{"compound": "CoFe2O4", "space_group": "Fd-3m, #227", "method": "rigid-ion Morse (force field)", "volume per atom [Å³/atom]": 10.3}
{"compound": "AlGeLa", "space_group": "I4_1md, #109", "system": "neutral V_Ge, 30-atom cell, μi = μi(pure element)", "method": "MACE-MPA-0 (machine-learned potential)", "defect formation enthalpy ΔHf [eV]": 1.80}
{"compound": "ordered In0.5Ga0.5N(11-20) surface", "space_group": "R3m, #160", "system": "10.2 Å slab", "method": "vdW-DF-cx", "remark": "doubtful: it includes the strain energy of another functional's geometry", "specific surface energy [J/m²]": 1.54}
{"compound": "ordered In0.25Ga0.75As0.75Sb0.25", "space_group": "Cm, #8", "method": "r2SCAN", "average distance between Ga and its 4 nearest neighbours [Å]": 2.527}
{"compound": "S6Sn2Zr", "space_group": "C2/m, #12", "method": "PBE+D3(BJ)", "volume per atom [Å³/atom]": 22.4}
{"compound": "GaIn5Te6", "system": "two-dimensional structure", "method": "AM05", "E_form [eV per atom]": -0.32}
{"compound": "HfPtS4", "space_group": "P2/m, #10", "method": "rev-vdW-DF2", "remark": "doubtful: it includes the strain energy of another functional's geometry", "E_form [eV per atom]": -1.11}
{"compound": "ordered K2PbPBr0.5Cl0.5", "space_group": "Immm, #71", "method": "PBE+D3", "E_form [eV per atom]": -0.73}